First-principles data

Calculations on C10H6N4O4 (Fmmm, orthorhombic) (at 0.5 GPa) with rVV10 yield a lowest optical phonon at the zone centre (negative if imaginary) of 84.36 cm⁻¹.